Computed values

- In for Si in plane 3 (site 2, with 4 Si as neighbours) at a contact of amorphous Ti0.50Si0.50 on Si, sample 1: HSE06 with spin–orbit coupling segregation energy relative to the bulk -0.56 eV, ΦBn shift 0.410 eV